hexagonal lanthanum(III) oxide, Ge_La-Ge_La pair, charge -1, spin 1/2, about C1 symmetry | PBEsol on HSE06 geometries (remark: this charge is never the stable one) | total spin population on the Ge atoms 0.45 electrons | total spin population on the La atoms 0.06 electrons | total spin population on the O atoms 0.48 electrons
germanium, Sb_Ge-V_Ge pair, at the measured lattice, charge -2, spin 1/2, about Cs symmetry | r²SCAN on HSE06 geometries (remark: probably depends on the cell's size) | total spin population on the Ge atoms 1.00 electrons | total spin population on the Sb atoms 0.00 electrons
rutile GeO2 (P42/mnm), Tc on Ge's site, charge +2, spin 1/2, about D2h symmetry | DD-PBE0 on HSE06 geometries | total spin population on the Ge atoms 0.05 electrons | total spin population on the O atoms 0.10 electrons | total spin population on the Tc atoms 0.85 electrons